Calculated properties

Q: What does r2SCAN give for Zr2BTe (P63/mmc, hexagonal)?
A: The elastic constant C33 is 240.7 GPa, the elastic constant C44 is 107.0 GPa, the Poisson's ratio (Hill average) is 0.213, the longitudinal speed of sound in a polycrystal is 5.887 km/s, the transverse speed of sound in a polycrystal is 3.554 km/s and the elastic Debye temperature is 435.2 K.

Task: estimate the PBEsol result for Sc2Co3Ga (P63/mmc, hexagonal).
Answer: elastic constant C33 268.8 GPa, elastic constant C44 43.12 GPa, Poisson's ratio (Hill average) 0.319, longitudinal speed of sound in a polycrystal 5.948 km/s, transverse speed of sound in a polycrystal 3.065 km/s and elastic Debye temperature 428.2 K